Calculated properties

The band of the antisymmetric deformation of CH3 bonded to N (4 modes per cell) at the reacting site after the step O-HfCl3* + Me2NNH2 → O-HfCl2(NHNMe2)* + HCl (earlier: HfCl4 binds at O-H and loses Cl as HCl) on hydroxylated α-cristobalite SiO2(101) (single silanols, 4.9 OH/nm²) (1.6 nm² cell) was studied in r2SCAN+rVV10 (remark: such values missed their lab check in r2SCAN+rVV10; the product may have lower forms), where its harmonic wave number of the lowest-energy mode in the band equals 1468 cm-1 and its highest harmonic normal-mode frequency within the band equals 1495 cm-1.
A surface O atom (bonded to 2 Hf; level with the adsorbate-free surface's top heavy atom) beside intact adsorbed B2H6 on bare monoclinic HfO2(001) (coverage 0.95 per nm²) was studied in PBEsol ΔSCF on r2SCAN+rVV10 geometries (remark: its lab check passed, but had no case like this; the surface is metastable, as it has a lower form; at best metastable, as a reacted form is lower; a bond of the surface opens), where its E_B(O 1s) (adsorbate-free surface E_vac = 0, calibrated to one experimental line) equals 535.22 eV and its XPS chemical shift of O 1s from the substrate component equals -0.96 eV.